With a collision-limit estimate on ωB97M-V//PBE0-D3(BJ), we obtain for the gas-phase reaction SiF3(NHtBu) → SiF3 + NHtBu (remark: not checked against measurements) a log10 of an upper bound on the high-pressure rate constant in s⁻¹ (200 °C) of -33.5, a log10 of an upper bound on the high-pressure rate constant in s⁻¹ (300 °C) of -24.2 and a log10 of an upper bound on the high-pressure rate constant in s⁻¹ (400 °C) of -17.7.
With RPBE ΔSCF on r2SCAN+rVV10 geometries, we obtain for a surface Ti atom (bonded to H and 7 Si, and to C of the adsorbate; level with the adsorbate-free surface's top heavy atom) beside intact adsorbed SiMe3(NHSiMe3) on clean (001) face of TiSi<sub>2</sub> in the C54 structure (coverage 0.64 per nm²) (remark: its lab check passed, but had no case like this; the thin slab distorts; the surface is metastable, as it has a lower form; its calibration, in a metal, may not carry over; a bond of the surface opens) a core-level Ti 2p3/2 binding energy (from the Fermi level, calibrated to one measured line) of 453.91 eV.
With ωB97M-V//ωB97X-D3(BJ), we obtain for the gas-phase dissociative ionization e⁻ + InF3(PMe3) → InF2(PMe3) + F⁺ + 2 e⁻ (remark: not checked against measurements) a thermochemical threshold energy at 0 K of 22.27 eV.
Calculations on an isolated slab with 5 metal-atom layers built from bulk Fm-3m HfO<sub>2</sub> in the (111) orientation (bare, held to its symmetry) with PBEsol on r2SCAN+rVV10 geometries (remark: not checked against measurements; keeps its phase only while its symmetry is held) yield a surface energy (mean of both faces) of 1.0 J/m2, an energy relative to the bulk monoclinic (P21/c) phase of 489.6 meV per cation and a magnitude of the difference between its faces' vacuum levels of 0.00 eV.
With PBEsol, we obtain for the band of the bend of SiH bonded to Ge and two Si (2 modes per cell) at the reacting site after the step SiH4(g) → SiH3* + H* (at the two atoms of one dimer (bare Si and bare Ge)) on (001) face of silicon (2×1 structure, rest of the surface covered with H) (2.4 nm² cell) (remark: not checked against measurements; the product may have lower forms) an infrared intensity (per cell, field normal to the surface) of 0.5 km/mol.
Calculations on Hf<sub>0.5</sub>Zr<sub>0.5</sub>O<sub>2</sub>:Ce (Pca2₁, Ce on 6.25% of cation sites) ((111) film at +1% biaxial strain, one quasi-random Hf15Zr15Ce2O64 cell, lowest unconstrained path found for polarization reversal in 32 formula units) with PBEsol (remark: not checked against measurements; its saddle is one of uniform reversal) yield a switching barrier of 41.1 meV per formula unit.
With PBEsol on r2SCAN geometries, we obtain for vacancy-assisted Al migration in TiB<sub>2</sub> (titanium diboride) in P6/mmm (on Ti's site, paired with a vacancy of Ti, rich limits set by the pure elements or spontaneous vacancies, ignoring other compounds) (remark: the same calculation in r2SCAN missed its lab check; may not be converged with the cell's size; diffusion in real samples may be far faster) an activation energy of diffusion with equilibrium vacancies (Ti-rich) of 11.31 eV and an activation energy of diffusion with equilibrium vacancies (B-rich) of 7.93 eV.
Calculations on a substitutional O dopant in trigonal tellurium in P3<sub>1</sub>21 (in the growth that favours it most, with chemical potentials relative to the elements of -1.68 eV for O and 0 eV for Te) with r2SCAN+rVV10 with HSE06 band edges (remark: an unsure finite-size correction; not checked against measurements) yield a formation energy with Fermi level at valence band top (charge 0) of 1.57 eV, a formation energy with Fermi level at valence band top (charge -1) of 2.19 eV, a formation energy with Fermi level at valence band top (charge -2) of 2.49 eV and a formation energy with Fermi level in mid gap of 1.57 eV.
With r2SCAN with semicore states, we obtain for a Zn atom (bonded to 4 O at 1.89 to 2.10 Å) in underdense amorphous InGaZnO<sub>4</sub> of density 4.75 g/cm³ (defect-free, quenched sample 5) (remark: such values missed their lab check; a learned potential made the glass) a quadrupole coupling C_Q of ⁶⁷Zn of -27.8 MHz.
Calculations on (O<sub>2</sub>)_i in amorphous In–Ga–Zn–O (In:Ga:Zn = 5:1:3) (mean over sites beside voids) with DD-PBE0 (remark: a learned potential made the glass; not checked against measurements, and a related check on crystals missed) yield a transition level below conduction band (0/-1) of 0.81 eV and a transition level below conduction band (-1/-2) of 0.43 eV.
With rev-vdW-DF2//r2SCAN+rVV10, we obtain for the reaction Hf(MeCp)2Me(OMe) → Hf(MeCp)2(OMe)* + Me* (Hf(MeCp)2Me(OMe) = methoxo(methyl)bis(methylcyclopentadienyl)hafnium) on hydroxylated monoclinic ZrO2(-111), with 4.5 bridging OH per nm² (1.33 nm² cell) (remark: not checked against measurements) a reaction energy (from the separated reactants to the adsorbed products) of -1.05 eV.
Calculations on the aqueous conversion of [In(N2H5)(OH)(H2O)4]³⁺ (octahedral, singlet, ligand bound by 1 amine N, protonated at amine N) to [In(N2H4)(H2O)6]³⁺ (pentagonal bipyramidal, singlet, ligand bound by 1 amine N) (balanced by liquid water; ligand, in any protonation state: hydrazine) with r2SCAN-D4/SMD//B3LYP-D4 with no outer waters (remark: not checked against measurements) yield a standard Gibbs energy change at 25 °C of 14.1 kJ/mol.
With rev-vdW-DF2, we obtain for Ni/Si-terminated NiSi(010) with Cl in a subsurface interstitial position (axes b < a < c, 1.7 Cl atoms/nm², most stable site 2.15 to 4.3 Å deep) (remark: this method missed its lab check on pure metals; a host atom moved far off its site; metastable, as a structure with a displaced host atom lies over 1 eV lower) an absorption energy (Cl taken from gaseous HCl minus ½ H2, negative if exothermic) of 5.39 eV and an energy relative to Cl on the surface of 6.70 eV.
Calculations on amorphous SiO<sub>2</sub> with one added Cs atom (Fermi level at mid-gap) with r2SCAN+rVV10 on r2SCAN geometries (remark: not checked against measurements; a learned potential made the glass) yield a most stable charge state of 1 e.
Calculations on the aqueous oxidation of the Si-Si bond of SiH(OH)-Si on an edge of a ten-atom cage cut from silicon and capped with H, as on a (100) face (a cluster model of silicon) by peracetic acid (3 further explicit waters, etchant at 1 mol/L, multistep oxidation) with r2SCAN-D4/SMD//B3LYP-D4 (remark: this method missed its lab check) yield a Gibbs energy of the reactant complex relative to the separated reactants (25 °C) of 13.7 kJ/mol, a Gibbs energy of the first transition state relative to the separated reactants (Si-O forms and 3 H transfers, 25 °C) of 59.8 kJ/mol, a Gibbs energy of the intermediate relative to the separated reactants (adduct, 25 °C) of 40.8 kJ/mol, a Gibbs energy of the second transition state relative to the separated reactants (2 Si-O bonds form, Si-Si breaks and O-O breaks, 25 °C) of 44.1 kJ/mol and a Gibbs energy of the product complex relative to the separated reactants (25 °C) of -477.2 kJ/mol.
Calculations on the Si–O bond-breaking reaction of the SiO<sub>2</sub> model cluster Si(OH)<sub>3</sub>-OSi(OH)<sub>3</sub> with HF and HCl in water (3 further explicit waters, etchant at 1 mol/L, its parts already together, associative path) with B3LYP-D4/C-PCM (remark: this method missed its lab check) yield a Gibbs energy rise at 25 °C (between the two points that set ωB97M-V's barrier) of 45.1 kJ/mol.
With r2SCAN+SOC, we obtain for ReNbSi in Ima2 (r2SCAN structure, axes c < a < b) a mean Fermi velocity of 2.14 ×10⁵ m/s.
With r2SCAN, we obtain for an O atom (bonded to 3 Zn; to 1 Ga and 3 Zn without the defect; 2.31 Å from the defect) at an O vacancy holding one H (charge +1; as H on metal; the missing O was bonded to 2 Ga and 2 Zn; nearest metals Ga at 1.8 Å, Zn at 2.1 Å, Ga at 2.4 Å, Zn at 2.6 Å and Ga at 3.4 Å) in amorphous GaZnO_x (Ga/Zn = 2/1) (remark: not checked against measurements; a learned potential made the glass; without the cell's charged background, about 0.2 eV higher per unit of positive charge; with the core hole its sign may differ) an initial-state O 1s binding-energy shift (relative to its element's mean in the defect-free film) of -0.98 eV and an initial-state O 1s binding-energy shift (relative to the same atom without the defect) of -0.36 eV.
With r2SCAN on r2SCAN+rVV10 geometries, we obtain for the reaction Si-N + H2O → Si-OH + H-N of one molecule with one Si-N bond in amorphous SiOCN with 11% H (modelled as Si40O40N18C10H14) (lowest found in a search over such bonds) (remark: barely checked against measurements; the glass is a bond-switching model; probably about 0.2 eV too low, to judge by coupled cluster on molecules; the attacked bond doesn't fully break) a transition-state energy (relative to the free gas and the empty glass) of 0.33 eV.
Calculations on the reaction CCCCC* → CCCC* + C* on Si-terminated tetragonal MoSi2(112) with harmonic transition-state theory on RPBE//rev-vdW-DF2 (remark: the surface itself rearranges) yield a log10 of the forward rate constant in s⁻¹ (200 °C) of -6.1, a log10 of the forward rate constant in s⁻¹ (300 °C) of -2.6, a log10 of the forward rate constant in s⁻¹ (400 °C) of -0.2 and a log10 of the backward rate constant in s⁻¹ (300 °C, per site at unit coverages) of 4.6.
Calculations on a Co atom (bonded to 7 C) of intact adsorbed CoCp(CO)2 on amorphous Al<sub>2</sub>O<sub>3</sub> with 7.2 F atoms/nm² (coverage 0.90 per nm²) with HSE06 ΔSCF on r2SCAN+rVV10 geometries (remark: its lab check passed, but had no case like this; one small patch, and a learned potential made the glass; the surface is metastable, as it has a lower form; its calibration, in a metal, may not carry over; a bond of the surface opens; less sure for a transition metal in a compound) yield a core-level Co 2p3/2 binding energy (from the vacuum level of the adsorbate-free surface, calibrated to one measured line) of 787.31 eV.
With B3LYP-D4/C-PCM with 12 explicit outer waters, we obtain for aqueous [As(C6H4O2)(OH)4]⁻ (octahedral, singlet, ligand bound by 2 phenolic O; ligand, in any protonation state: catecholate) a mean bond length from As to the ligand's phenolic O of 1.916 Å, a mean bond length from As to hydroxide of 1.826 Å, a number of hydrogen bonds donated to the outer waters of 4 and a number of hydrogen bonds accepted from the outer waters of 7.
With RPBE//rev-vdW-DF2, we obtain for the elementary step SiHOC(CF<sub>3</sub>)(CHC(CF<sub>3</sub>)(O))* → SiH* + hfac* over Cu(111) (hfac: hexafluoroacetylacetonate) (remark: the top lies below the separated reactants or products) an activation barrier from the adsorbed reactant of -0.23 eV.
Calculations on the reaction Si* + iPrOH(g) → Si(OiPr)* + H* (on O) at a top Si atom (originally bonded to 4 O) on amorphous SiO<sub>2</sub> at a free-OH density of 1.4 nm⁻² (1.45 nm² cell) with r2SCAN+rVV10 (remark: not checked against measurements; one patch of a glass that a learned potential made; the site is in a strained three-membered ring; the surface is metastable, as it has a lower form) yield a reaction energy of the ligand's uptake of -2.03 eV.